First-principles data

Crystal & Space group & Case & Functional & Remark & Result \\
\hline
tetragonal barium peroxide & I4/mmm & positive charge carriers (holes) & PBEsol on HSE06 bands with spin–orbit coupling & At their thermal speed the carriers would travel less than 0.5 nm between collisions, so transport in bands, which the calculation assumes, doesn't hold & drift mobility μ$_{d}$ at T = 300 K 1.8 cm²/(V s); weighted mobility μ$_{w}$ at 300 K 17 cm²/(V s); diffusion coefficient D at 300 K 0.047 cm²/s; momentum relaxation time at 300 K 3.1 fs; acoustic-mode share of the electrical resistance to the nearest 5 per cent 15; conductivity mass (300 K) 3.0 m₀ \\
orthorhombic magnesium silicon nitride & Pna2$_{1}$ & negative charge carriers (e⁻) & PBEsol on HSE06 bands & - & drift mobility μ$_{d}$ at T = 300 K 310 cm²/(V s); weighted mobility μ$_{w}$ at 300 K 69 cm²/(V s); diffusion coefficient D at 300 K 8.0 cm²/s; momentum relaxation time at 300 K 66 fs; acoustic-mode share of the electrical resistance to the nearest 5 per cent 35; conductivity mass (300 K) 0.37 m₀ \\
zircon-type hafnium silicate & - & positive charge carriers (holes) & PBEsol on HSE06 bands & Along at least one direction, the mobility isn't converged; The power factor isn't converged with the carriers' mesh of wavevectors & drift mobility μ$_{a}$ along a at T = 300 K 9.1 cm²/(V s); 300 K charge-carrier drift mobility parallel to the c-axis 3.2 cm²/(V s) \\
alpha-rhombohedral boron & - & positive charge carriers (holes) & PBEsol on HSE06 bands & Along at least one direction, the mobility isn't converged; The power factor isn't converged with the carriers' mesh of wavevectors & drift mobility μ$_{a}$ along a at T = 300 K 9900 cm²/(V s); 300 K charge-carrier drift mobility parallel to the c-axis 1100 cm²/(V s) \\
GaS & R-3m & electrons & PBEsol on HSE06 bands & Along at least one direction, the mobility isn't converged & drift mobility μ$_{d}$ at T = 300 K 110 cm²/(V s); weighted mobility μ$_{w}$ at 300 K 180 cm²/(V s); diffusion coefficient D at 300 K 2.8 cm²/s; momentum relaxation time at 300 K 31 fs; conductivity mass (300 K) 0.52 m₀; DOS effective mass including valley degeneracy at 300 K 1.4 m₀ \\
2H-tin disulfide & P-3m1 & positive charge carriers (holes) & PBEsol on HSE06 bands with spin–orbit coupling & - & drift mobility μ$_{a}$ along a at T = 300 K 2.7 cm²/(V s); 300 K charge-carrier drift mobility parallel to the c-axis 15 cm²/(V s) \\
ordered Cd$_{0.5}$Zn$_{0.5}$Te & P-4m2 & positive charge carriers (holes) & PBEsol on HSE06 bands with spin–orbit coupling & - & drift mobility μ$_{a}$ along a at T = 300 K 180 cm²/(V s); 300 K charge-carrier drift mobility parallel to the c-axis 120 cm²/(V s) \\
o-hafnium oxide & Pca2$_{1}$ & positive charge carriers (holes) & PBEsol on HSE06 bands with spin–orbit coupling & - & drift mobility μ$_{d}$ at T = 300 K 8.6 cm²/(V s); weighted mobility μ$_{w}$ at 300 K 35 cm²/(V s); diffusion coefficient D at 300 K 0.22 cm²/s; momentum relaxation time at 300 K 9.9 fs; acoustic-mode share of the electrical resistance to the nearest 5 per cent 15; conductivity mass (300 K) 2.0 m₀ \\